Calculated properties

compound  case  functional  remark  result
(CH3)3CNH2* → CH3C(CH2)(CH3)NH2* + H*, Ir(111), 2.5 Me-amd nm⁻² precoverage  1.61 nm² cell, Me-amd: N,N'-dimethylacetamidinate  rev-vdW-DF2  -  C-H bond length in the transition state (breaking bond) 1.46 Å; TS imaginary mode frequency with a frozen slab (absolute value) 806 cm⁻¹; net Bader charge on the adsorbate in the activated complex 0.15 e; ΔE_ZPE‡ for the forward reaction -0.14 eV
the reaction Co(tmeda)* → Co(CH3N(CH3)CH2CHN(CH3)CH3)* + H* on Co/Si-terminated CoSi2(110)  tmeda: tetramethylethylenediamine  rev-vdW-DF2  -  C-H bond length in the transition state (breaking bond) 1.77 Å; TS imaginary mode frequency with a frozen slab (absolute value) 755 cm⁻¹; net Bader charge on the adsorbate in the activated complex 0.04 e; ΔE_ZPE‡ for the forward reaction -0.21 eV
reaction Ru(hfac)2(CO)2* → Ru(CF3C(O)CC(CF3)O)(hfac)(CO)2* + H* on Ru(0001) precovered with 5.0 O per nm²  1.59 nm² cell, hfac: hexafluoroacetylacetonate  rev-vdW-DF2  the barrier may be too high, as the path starts above the reactants' lowest state  C-H bond length in the transition state (breaking bond) 1.72 Å; TS imaginary mode frequency with a frozen slab (absolute value) 869 cm⁻¹; net Bader charge on the adsorbate in the activated complex -1.66 e; ΔE_ZPE‡ for the forward reaction -0.19 eV
the reaction CH2CH2NCH2* → CH2CHNCH2* + H* on Al-terminated Ni2Al3(10-11)  -  rev-vdW-DF2  -  C-H bond length in the transition state (breaking bond) 1.55 Å; TS imaginary mode frequency with a frozen slab (absolute value) 753 cm⁻¹; net Bader charge on the adsorbate in the activated complex -2.18 e; ΔE_ZPE‡ for the forward reaction -0.13 eV
the reaction Rh(EtCp)(cod)* → Rh(cyclo[CH2CH2CHCHCH2CHCHCH])(EtCp)* + H* on Rh(211) precovered with 7.3 CO per nm²  1.78 nm² cell, cod: 1,5-cyclooctadiene  rev-vdW-DF2  the saddle has no imaginary mode on a rigid slab  C-H bond length in the transition state (breaking bond) 1.81 Å; net Bader charge on the adsorbate in the activated complex 0.63 e; ΔE_ZPE‡ for the forward reaction -0.25 eV
CH2CH(CH2)O* → CH2CH(CH)O* + H* on Pt(111)  -  rev-vdW-DF2  -  C-H bond length in the transition state (breaking bond) 1.62 Å; TS imaginary mode frequency with a frozen slab (absolute value) 793 cm⁻¹; net Bader charge on the adsorbate in the activated complex -0.33 e; ΔE_ZPE‡ for the forward reaction -0.15 eV
reaction MoCp(CO)2(NO)* → Mo(cyclo[CCHCHCHCH])(CO)2(NO)* + H* on Mo(110) precovered with 11.4 O per nm²  surface cell area 1.75 nm²  rev-vdW-DF2  the layer has a lower arrangement that the search missed; the layer rearranges into a higher form than its reference, and a lower one may exist  C-H bond length in the transition state (breaking bond) 1.43 Å; TS imaginary mode frequency with a frozen slab (absolute value) 1025 cm⁻¹; net Bader charge on the adsorbate in the activated complex -1.06 e; ΔE_ZPE‡ for the forward reaction -0.15 eV
CHCHCHC* → CCHCHC* + H* on Al/Ru-terminated RuAl(110)  -  rev-vdW-DF2  -  C-H bond length in the transition state (breaking bond) 1.54 Å; TS imaginary mode frequency with a frozen slab (absolute value) 765 cm⁻¹; net Bader charge on the adsorbate in the activated complex -1.51 e; ΔE_ZPE‡ for the forward reaction -0.12 eV
H transfer from adsorbed Ni(CH2CHCH2) to the Ni/Si-terminated NiSi(010) surface (unit cell with b < a < c) to give Ni(CH2CHCH)* and H*  -  rev-vdW-DF2  -  C-H bond length in the transition state (breaking bond) 1.79 Å; TS imaginary mode frequency with a frozen slab (absolute value) 787 cm⁻¹; net Bader charge on the adsorbate in the activated complex -1.06 e; ΔE_ZPE‡ for the forward reaction -0.15 eV